Calculated properties

monoclinic ordered ZnS0.2Se0.4Te0.4 in Cm, No. 8, neutral V_Zn center (next to 1 S and 3 Se), supercell of 30 atoms / DFT-HSE06 / calculated largest energy gap near the Fermi level: 2.161 eV / calculated HOMO-LUMO gap: 0.000 eV
rhombohedral Ga6Al2NP7 in R3m, No. 160, Se_P center (site 3 of 7), 1-in-21 replacement / DFT-HSE06 (remark: doubtful: the k-mesh, or the interpolation on it, may be too coarse) / calculated largest energy gap near the Fermi level: 0.664 eV
trigonal TiSn3S6Se2 in P3m1, No. 156, neutral V_Se center (site 1 of 2), supercell of 36 atoms / HISS (remark: doubtful: the cells may differ in a second way, such as a distortion that only some of them made, so their differences needn't come from the stated change) / calculated largest energy gap near the Fermi level: 1.103 eV / calculated HOMO-LUMO gap: 1.103 eV
MnPdO4 in C2/m, neutral O vacancy (next to 1 Mn and 2 Pd), 36-atom cell / RS-DDH (remark: not the ground state) / calculated largest energy gap near the Fermi level: 1.333 eV / calculated HOMO-LUMO gap: 1.333 eV / total spin magnetic moment of the cell: 18 μB / largest on-site spin moment: 2.817 μB
MgTiF6 in R-3, Zr substituting for Ti, 1 in 4 / DD-r2SCANH / calculated largest energy gap near the Fermi level: 10.67 eV / calculated HOMO-LUMO gap: 10.67 eV
orthorhombic ScCuZrSe4 in Imma, No. 74, Ti_Sc center, 1-in-4 replacement / DFT-HSE06 (remark: doubtful: a hybrid seldom loses a moment, so this one has probably kept a false state from its start) / calculated largest energy gap near the Fermi level: 0.258 eV / calculated HOMO-LUMO gap: 0.000 eV / total spin magnetic moment of the cell: 0.000 μB / largest on-site spin moment: 0.000 μB
Cs2KMoF6 in Fm-3m / DD-PBE0 / calculated largest energy gap near the Fermi level: 6.912 eV / calculated HOMO-LUMO gap: 6.912 eV / largest on-site spin moment: 2.030 μB
monoclinic ordered Cd0.625Hg0.25Zn0.125S in Cm, No. 8 / DFT-HSE06 / calculated largest energy gap near the Fermi level: 1.769 eV / calculated HOMO-LUMO gap: 1.769 eV
CsMnCl3 in Pm-3m, Fe substituting for Mn, 1 in 8 / DD-PBE0 (remark: doubtful) / calculated largest energy gap near the Fermi level: 4.779 eV
CaMnCl4, Ga_Mn center in a sheet, 1-in-6 replacement / DFT-HSE06 / calculated largest energy gap near the Fermi level: 2.124 eV / calculated HOMO-LUMO gap: 1.240 eV / total spin magnetic moment of the cell: 26 μB / largest on-site spin moment: 4.588 μB
monoclinic Ge7Si5 in Pm, No. 6 / DFT-HSE06 / calculated largest energy gap near the Fermi level: 1.039 eV / calculated HOMO-LUMO gap: 1.039 eV
monoclinic La3BiO3 in C2/m, No. 12 / GW (G₀W₀@r2SCAN) / calculated largest energy gap near the Fermi level: 1.447 eV / calculated HOMO-LUMO gap: 1.447 eV
cubic CsK2Sb in Fm-3m, No. 225, Rb_Cs center, 1-in-8 replacement / DSH / calculated largest energy gap near the Fermi level: 1.771 eV / calculated HOMO-LUMO gap: 1.771 eV; vs measured: CsK2Sb (cubic, Fm-3m): band gap = 1.0 eV (p-type photocathode)
monoclinic ScNiF5 in C2/c, No. 15, neutral He_i center, supercell of 28 atoms / DFT-HSE06 (remark: not the ground state) / calculated largest energy gap near the Fermi level: 6.055 eV / calculated HOMO-LUMO gap: 6.055 eV / total spin magnetic moment of the cell: 8 μB / largest on-site spin moment: 1.801 μB
Ga7Te10 in R32 / DFT-HSE06 / calculated largest energy gap near the Fermi level: 1.616 eV / calculated HOMO-LUMO gap: 1.616 eV
RuGa2 in Fddd, Zn substituting for Ga, 1 in 32 / DFT-HSE06 / calculated largest energy gap near the Fermi level: 0.445 eV / calculated HOMO-LUMO gap: 0.000 eV; vs measured: undoped RuGa2 (Fddd): optical gap = 0.85 eV (298 K)